Computed values

| formula | case | theory | remark | isotropic ¹¹B hyperfine coupling a [MHz] | axial ¹¹B hyperfine coupling b (A∥ = a + 2b) [MHz] |
|---|---|---|---|---|---|
| cubic boron nitride | point defect Fe<sub>B</sub>, charge 0, spin 5/2, about Td symmetry, nucleus: B with 4 N at 1.56 Å, 3.61 Å from the atom with the most spin, mean of 6 alike | DFT-HSE06 | in a test radical the isotropic part was over 25% off the all-electron value | -0.03 | 0.53 |